Q: What does HSE06-D3(BJ)//r2SCAN+rVV10 give for the reaction Al* + 3 F* + 2 pyridine(g) → Al vacancy + AlF3(py)2(g) (py = pyridine) at a top Al atom (originally bonded to 5 F) on amorphous AlF3 (1.39 nm² cell) (remark: not checked against measurements; one site of one small amorphous model)?
A: The ΔE_rxn per atom removed (overall reaction) is 1.19 eV.

Task: estimate the rev-vdW-DF2//r2SCAN+rVV10 result for the reaction Zr* + 4 F* + CO(g) → ZrF4(CO)(g) at the added Zr atom (originally bonded to 6 F) on β-ZrF4(100) plus one ZrF4 formula unit (1.54 nm^2 surface supercell) (remark: not checked against measurements).
Answer: ΔE_rxn per atom removed (overall reaction) 1.07 eV